Crystal	Symmetry	System	Theory	Remark	Result
GaAl₃In₂N₆	P3m1	-	PET-MAD-S 1.6 (machine-learned potential)	-	lowest optical phonon frequency at Γ (imaginary shown as negative) 62.58 cm⁻¹
Mg₅Cd₂O₇	I4/mmm	-	SevenNet-0 (machine-learned potential)	-	B0 154 GPa
TiRuO₄	P4̄2₁m	-1% uniaxial strain along [001]	SevenNet-0 (machine-learned potential)	-	lowest optical phonon frequency at Γ (imaginary shown as negative) 101.9 cm⁻¹
TaNb₃Mo₂C₃	P3m1	-	PET-OMat-S (machine-learned potential)	without LO-TO splitting	highest phonon wavenumber at q = 0 (without LO–TO splitting) 630 cm⁻¹
NbW3S8	Imm2	-3% biaxial strain in the (010) plane, other dimensions held	DFT-LDA	-	DOS near EF (about ±0.4 eV) 0.283 states/eV per atom
willemite-II silicon nitride	I4̄3d	-	PBE+D3	doubtful: it includes the strain energy of another functional's geometry	structural energy difference relative to the P63/m form 85.56 meV atom⁻¹
GeY3SbS7	P3m1	-	rVV10	-	reciprocal of the direction-averaged inverse hole effective mass 1.171 m_e
ordered Mg₀.₅Zn₀.₅Se	P3m1	-	PBEsol0	-	calculated E_gap 3.16 eV
WMo3SeTe7	P3m1	+1.5% biaxial strain in the (0001) plane, other dimensions held	PBE0@PBE	-	calculated E_gap 1.50 eV
Cu₃Zn₂Al₅	Cm	-	DFT-LDA	-	mean atomic volume 14.0 Å³ per atom
SnPb₂Sb₂Te₆	R3m	-	rev-vdW-DF2	-	enthalpy of formation -0.21 eV/atom
SrPCl	I4mm	-	GGA-PBEsol	-	enthalpy of formation -0.89 eV/atom
Mn₃CoNi₄	Cmmm	+1.6% biaxial strain in the (001) plane, other dimensions held	GGA-PBE	-	mean nearest-neighbour distance 2.536 Å; distance from cobalt to the closest atom in its first coordination shell 2.520 Å; longest Co bond length in the first coordination shell 2.691 Å
Sr2SnTiO6	I4/m	-1% biaxial strain in the (100) plane	PET-MAD-S 1.6 (machine-learned potential)	-	energy relative to the unstrained structure 2.771 meV atom⁻¹; direction-averaged in-plane stress σip (positive for tension) -3.578 GPa
TiTaNbC₃	Pm	+4.5% shear strain between [001] and [100]	GGA-PBEsol	-	calculated E_gap 0.00 eV
BaAuInAs₂	P3m1	+1.5% uniaxial strain along [0001]	MACE-MPA-0 (machine-learned potential)	-	energy relative to the unstrained structure 0.769 meV atom⁻¹; uniaxial stress (tension positive) 0.576 GPa